| formula | theory | result |
|---|---|---|
| MoTeSe on ZrSSe | HSE06 with r2SCAN's spin-orbit shift | calculated band gap of the bottom layer 1.38 eV; calculated band gap of the top layer 1.59 eV |
| NaSbO₃/BiAlO₃ interface, strained to LSAT (001) | a dielectric-dependent hybrid+SOC | valence-band edge of the first layer above that of the second layer -1.32 eV; calculated band gap of the first layer 3.63 eV; calculated band gap of the second layer 2.88 eV |